DFT results

| Formula | Case | Method | Remark | Result |
|---|---|---|---|---|
| a-InGaZnO4 cooled at a rate of 270 × 10¹² K/s | Zn atom (neighbours O at 1.90, 1.97 and 2.10 Å; H at 1.62 Å; nearest metal Zn at 2.83 Å; 1.62 Å from the defect) at an O vacancy holding two H (charge 0; as two H on metals; the missing O was bonded to 3 Zn; nearest metals Zn at 1.6 Å, Zn at 2.1 Å, Zn at 2.3 Å, Zn at 3.1 Å and In at 3.7 Å) | r2SCAN ΔSCF | not checked against measurements; a learned potential made the glass | core-level Zn 2p binding-energy shift (relative to its element's mean in the defect-free film) 0.10 eV |
| amorphous In-Ga oxide (In:Ga = 1:1) | O atom (bonded to 3 Ga at 1.81 to 1.94 Å), defect-free, quenched sample 2 | HSE06 on r2SCAN geometries | such values missed their lab check; a learned potential made the glass | quadrupole coupling C_Q of ¹⁷O 6.03 MHz |